DFT results

GaSb [F-43m], Si on Ga's site at the Sb core of the 90° Shockley partial, Burgers vector 1/6⟨112⟩, line along ⟨110⟩, glide plane (111), core structure: glide set, with the double-period reconstruction, one defect per 17.3 Å of line by r²SCAN (remark: not checked against measurements; includes the potential of a charged line, which depends on the cell) → (-1/-3) transition level above the bulk valence band maximum for the defect at the dislocation core 0.13 eV
a Si vacancy with added 2 H near the interface of Si2N2O on Si(001), 3.5 Å into the Si from interface 1 by TASK (remark: one site in one model; one charge is only metastable; the same calculation in HSE06 missed its lab check) → thermodynamic charge-state transition energy (-1/-2) from the top of the silicon valence band 1.25 eV
HfO2 (amorphous) on WS2 (monolayer), Hf atom (bonded to 5 O at 1.93 to 2.12 Å; 2.5 Å from the defect's centre; 2.0 Å into the amorphous HfO2 from the interface) at an O vacancy (charge +2; 2.1 Å into the amorphous HfO2 from the interface) in a stack by HSE06 on HSE06+D3(BJ) geometries (remark: one small model of the interface; includes a wider rearrangement of the stack) → Hf IAO charge (ground state) 1.54 e
elemental silicon-I, substitutional Au adjacent to substitutional Se, charge 0, spin 1/2, about Cs symmetry, nucleus: Au with 3 Si at 2.35 to 2.37 Å and 1 Se at 2.76 Å, part of the defect and with the most spin by HSE06 (remark: transition-metal guests' couplings missed their lab check; sensitive to the k-mesh; the orbital term is left out, and may be large) → principal component of the ¹⁹⁷Au HFC tensor with the smallest absolute value -4.05 MHz, middle-magnitude ¹⁹⁷Au hyperfine A-tensor eigenvalue -61.6 MHz, principal component of the ¹⁹⁷Au HFC tensor with the largest absolute value -71.1 MHz, core-polarization term of ¹⁹⁷Au A_iso -6.00 MHz
near-interface V_Si at Al2O3/4H-SiC(0001), site bound to 4 C in 4H-SiC, 4.0 Å from interface 2, where its (000-1) carbon face meets Al2O3 by r²SCAN (remark: one site in one model; a metastable level in HSE06; the defect moves or rebonds away from this site; includes a wider rearrangement of the stack; involves a charge that breaks a bond of the interface's own; not converged with the cell's size; the same calculation in HSE06 missed its lab check) → position of the +1/-3 charge transition level relative to the valence-band maximum of 4H-SiC 1.01 eV
α-aluminium oxide, La substitutional on Al adjacent to an Y substitutional on Al, minimum-energy configuration at every charge state by DD-r2SCAN (remark: not checked against measurements) → relaxation volume of the defect with charge +1, electron chemical potential at the VBM 29.7 Å^3, defect relaxation volume in charge state +1 at EF = E_CBM 37.7 Å^3
Al2O3 on As-terminated In0.5Ga0.5As(001), added O atom (bonded to 1 H at 0.96 Å and 2 Al at 1.84 to 2.05 Å; 0.7 Å into the amorphous Al2O3 from the interface) at an As dangling bond (backed by one Al, one Ga and one In) with added OH (charge -1; spin moment 1 μB; 0.1 Å into the In0.5Ga0.5As from the interface) in a stack by HSE06 ΔSCF (remark: atoms' shifts narrowly missed their lab check; one small model of the interface; the alloy is an ordered stand-in; the mean of any spin-split line; the passivant doesn't stay bonded at the defect; the defect has rebonded away from its first site) → core-level shift (CLS) of O 1s from its mean binding energy inside the pristine (defect-free) amorphous Al2O3 -0.39 eV
alpha-cristobalite SiO2 (101) surface, single silanol coverage 4.9 /nm², reaction O-Mn(iPr-amd)* + H2S → O-Mn(SH)* + HiPr-amd (co-reactant's ligand exchange; following O-H* + Mn(iPr-amd)2 → O-Mn(iPr-amd)* + HiPr-amd; the grafted Mn is bonded to one O and one OH of the surface; iPr-amd = N,N'-diisopropylacetamidinato), lateral cell area of 1.63 nm² by transition-state theory on ωB97M-V//r2SCAN+rVV10 (remark: r2SCAN+rVV10 missed its lab check on barriers; a barrierless path may exist; a lower path may exist; the products lie above the transition state) → log10 of the rate coefficient in s⁻¹ for crossing the barrier out of the adsorbed state at 300 °C 10.2, log10 of the rate coefficient in s⁻¹ for crossing the barrier out of the adsorbed state at 400 °C 10.5
amorphous indium gallium zinc oxide with an atomic ratio of In:Ga:Zn = 3:1:2, O atom (bonded to 3 In and 1 Zn; 2.81 Å from the defect) at an O vacancy with one H 2.8 Å away (charge -1; as H on metal; the missing O was bonded to 1 In, 1 Ga and 2 Zn; the metals nearest to the vacant site are Ga at 1.5 Å, In at 1.8 Å, Zn at 2.7 Å, Zn at 2.9 Å and Zn at 3.0 Å) by r²SCAN (remark: not checked against measurements; a learned potential made the glass; it may ionize in a larger cell; metals trap two of the electrons, and in HSE06 such forms are almost never as stable as charge +1; without the cell's charged background, about 0.2 eV higher per unit of positive charge; with the core hole its sign may differ) → initial-state contribution to the O 1s binding energy shift from the average over O atoms in the defect-free film -0.16 eV, ΔEB(O 1s, initial state) with respect to the same site in the defect-free cell -0.38 eV
zinc-blende ZnSe, In substitutional on Zn adjacent to a H interstitial defect, in the q = 0 charge state by r²SCAN → 3-atom average of the Se net atomic charge (Bader) at 5.3 Å from the defect center -0.80 e
aluminium arsenide [#216], under uniaxial tension along [211], all other stress components relaxed by r²SCAN → strain perpendicular to both the pulling direction and [01-1] at 1% axial extension -0.1 %, strain perpendicular to both the pulling direction and [01-1] at 2.5% axial extension -0.4 %, strain perpendicular to both the pulling direction and [01-1] at 5% axial extension -0.9 %, strain perpendicular to both the pulling direction and [01-1] at 7.5% axial extension -1.4 %, strain perpendicular to both the pulling direction and [01-1] at 10% axial extension -1.9 %, strain perpendicular to both the pulling direction and [01-1] at 12.5% axial extension -2.4 %
GaP [F-43m], C on P's site at the Ga core of the Lomer edge dislocation, Burgers vector 1/2⟨110⟩, line along ⟨110⟩, glide plane (001), core structure: 5/7 ring, one defect per 15.4 Å of line by HSE06 on r2SCAN geometries (remark: not checked against measurements; includes the potential of a charged line, which depends on the cell; the crystal between the cell's cores is strongly sheared) → (+1/-1) transition level above the bulk valence band maximum for the defect at the dislocation core 0.87 eV
4H-SiC [P63mc], Au on Si's site, 4H polytype, charge +1, spin 1, on the hexagonal site of Si, about Cs symmetry by HSE06 (remark: the ground state is unsure) → total spin-up minus spin-down population of the Au atoms 0.38 electrons, total spin-up minus spin-down population of the C atoms 1.46 electrons, total spin-up minus spin-down population of the Si atoms 0.17 electrons
H2* → 2 H* on F-precovered Ir(211) (14.6 F/nm²), lateral cell area: 1.09 nm² by optB88-vdW//rev-vdW-DF2 (remark: the same calculation in rev-vdW-DF2 missed its lab check on clean surfaces' barriers; the layer has a lower arrangement that the search missed; the layer rearranges into a higher form than its reference, and a lower one may exist; getting through the layer probably has a higher barrier) → reaction barrier measured from the adsorbed reactant 0.33 eV, apparent activation barrier, referenced to the gas-phase reactant 0.24 eV
amorphous indium gallium zinc oxide with an atomic ratio of In:Ga:Zn = 1:4:1, O atom (bonded to 1 In and 2 Ga; 3.19 Å from the defect) at interstitial H (charge -1; as a hydroxyl; nearest metals Ga at 2.5 Å, Ga at 2.5 Å, Ga at 2.7 Å, Ga at 2.9 Å and Zn at 2.9 Å) by HSE06 on r2SCAN geometries (remark: such values missed their lab check; a learned potential made the glass; metals trap two of the electrons, and in HSE06 such forms are almost never as stable as charge +1; includes a lasting rearrangement of the glass) → electric quadrupole coupling constant C_Q of the O-17 nucleus 5.55 MHz
bare Mo(110), band of the symmetric Mo-C stretch of CH3 bonded to three Mo (one mode per cell) at the reacting site after the step OMe* → O* + CH3* (earlier: OMe is adsorbed alone), 1.1 nm² cell by r2SCAN+rVV10 (remark: not checked against measurements; the product may have lower forms) → surface-normal component of the infrared intensity per cell 0.4 km/mol